At the HSE06 hybrid DFT level, CaIrO₃ (calcium iridate) [R3̄, rhombohedral] shows a largest spin moment on one atom of 0.531 μB.
At the PBEsol+DMFT level, TiIrNi₂Ge₂ [P4mm, tetragonal] shows a largest lasting moment of a d shell in the paramagnet of 0.261 μB, a largest instantaneous moment of a d shell of 1.639 μB and a mass enhancement of the quasiparticles of 1.261.
According to HSE06 hybrid DFT, In substituting for Tl in Na2YTlBr6 [R3] (1 in 4) has a computed widest gap near the Fermi level of 4.351 eV and a computed gap between filled and empty levels of 4.351 eV.
According to HSE06 hybrid DFT, a Zr dopant on an I site in KIO₂F₂ (potassium difluoroiodate) [Pca2₁, orthorhombic] (1/4 substitution) (remark: doubtful: the cell isn't fully relaxed) has a computed widest gap near the Fermi level of 2.883 eV, a computed gap between filled and empty levels of 1.349 eV, a net spin moment of the cell of 1 μB and a largest spin moment on one atom of 0.287 μB.
According to r2SCAN meta-GGA, Pd₅Zn₂Si [Pbam, orthorhombic] has a formation energy of -0.61 eV/atom.
At the DFT-LDA level, the (100) surface of FePdP [P4/nmm] (9.0 Å film) (remark: doubtful: it includes the strain energy of another functional's geometry) shows a surface energy of 2.28 J/m2.
At the N12 level, a Pb dopant on a Ge site (next to 3 S and 3 Te) in SnGe₂STe₂ [P3m1, trigonal] (1/8 substitution) shows a substitution energy of -0.38 eV.
At the HSE06 hybrid DFT level, HgZnS₂ (010) [Cm, monoclinic] (5.9-Å-thick slab) shows an ionization potential of 6.38 eV.
According to r²SCAN-L, AgAu5Ge2 [Amm2] (remark: doubtful: it includes the strain energy of another functional's geometry) has an energy of mixing from Ag3Ge and Au3Ge in the P63/mmc structure of -15.13 meV/atom.
According to HLE17, a neutral vacant Cl site (site 2 of 3) in MoOCl₃ (molybdenum oxytrichloride) [P2₁/c, monoclinic] (supercell of 40 atoms) (remark: doubtful) has a net spin moment of the cell of 6.985 μB and a largest spin moment on one atom of 1.393 μB.
At the PET-OMat-S+D3(BJ) (machine-learned potential) level, a Te dopant on a S site (site 2 of 4) in HfTiS₂Se₂ [P3m1, trigonal] (1/12 substitution) shows a substitution energy of 1.50 eV.
According to SevenNet-l3i5+D3(BJ) (machine-learned potential), a neutral O vacancy (site 4 of 4) in YLuNb2O8 [P2] (24-atom cell, from the pure elements) has a formation energy of 6.11 eV.